First-principles data

Crystal, Space group, Case, Functional, Remark, Result
tantalum disilicide (TaSi2), P6_222, "Bi substitutional on Ta, chemical-potential range limited by precipitation of the pure elements or by vacancies forming spontaneously, without other compounds as competing phases", PBEsol on r2SCAN geometries, not checked against measurements, "Bi impurity formation energy in the Ta-rich limit, referenced to bulk Bi 6.44 eV; Bi impurity formation energy in the Si-rich limit, referenced to bulk Bi 4.70 eV"
nickel monosilicide (NiSi), Pnma, Cr substitutional on Si, r²SCAN, not checked against measurements, heat of solution of chromium (references: bulk Cr and bulk Si) 1.67 eV